* rhombohedral ordered Hg0.5Cd0.5Te (space group R3m): HSE06 calculated E_g^dir 0.59 eV, calculated electronic band gap E_g with SOC included 0.29 eV
* rhombohedral cuprous hexafluorophosphate (space group R-3): r2SCAN calculated E_g^dir 1.63 eV
* α-dilithium oxide: HSE06 calculated E_g^dir 7.16 eV
* monoclinic CuGaO8W2 (space group C2/c): HSE06 calculated E_g^dir 2.21 eV, calculated electronic band gap E_g with SOC included 2.10 eV, mass density 7.97 g/cm³, signed distance to the hull of all other phases (positive above) 50 meV per atom